- InLi₇O₄ in C2/m: MACE-MPA-0 (machine-learned potential) formation energy -1.48 eV/atom
- AlAs₃Sc₂ in P-6m2: r²SCAN (remark: doubtful: it includes the strain energy of another functional's geometry) formation energy -1.01 eV/atom
- Ca₂GeLaP in P4mm: WC formation energy -0.48 eV/atom
- ordered InP₀.₅Sb₀.₅ in P-4m2: GGA-PBE formation energy -0.13 eV/atom
- S₇SeSnW₃ in P3m1: LDA (remark: doubtful: it includes the strain energy of another functional's geometry) formation energy -0.73 eV/atom
- O₂Th in I4₁/amd: LDA formation energy -4.02 eV/atom; vs experimental value: O2Th (thorianite, cubic, Fm-3m): formation enthalpy = -1227 kJ/mol (298 K)
- GeO₆Si₂ in C2: GGA-PBEsol formation energy -2.38 eV/atom
- Mn2ZrWO8 in Amm2: GGA-PBE formation energy -2.07 eV/atom
- TaWGe4 in Cmmm: PET-OMAD-S (machine-learned potential) formation energy -0.13 eV/atom
- AlGaLu₂O₆ in R3: rSCAN (remark: doubtful: it includes the strain energy of another functional's geometry) formation energy -3.23 eV/atom
- CoGe₂Mn₂Zn in P-6m2: AM05 formation energy -0.03 eV/atom
- AlGa₅InSb₇ in R3m: PET-MAD-S 1.6 (machine-learned potential) formation energy -0.23 eV/atom